First-principles data

[Fe(C2H3O2)2(H2O)4] in water, octahedral, quintet, ligand bound by 2 carboxyl O; ligand, in any protonation state: acetate / ωB97M-V/SMD//B3LYP-D4 with no outer waters / intrinsic atomic orbital charge on Fe 1.41 e / mean intrinsic atomic orbital charge per acetate ligand -0.76 e / mean intrinsic atomic orbital charge per water ligand 0.02 e / intrinsic atomic orbital charge on the most positive H 0.430 e / spin population on Fe 3.79
aqueous [Fe(NO3)(OH)(H2O)4], octahedral, quintet, ligand bound by 1 O; ligand, in any protonation state: nitrate / ωB97M-V/SMD//B3LYP-D4 with no outer waters / intrinsic atomic orbital charge on Fe 1.40 e / intrinsic atomic orbital charge on the NO3 ligand -0.86 e / intrinsic atomic orbital charge on the hydroxide ligand -0.77 e / mean intrinsic atomic orbital charge per water ligand 0.06 e / intrinsic atomic orbital charge on the most positive H 0.430 e / spin population on Fe 3.76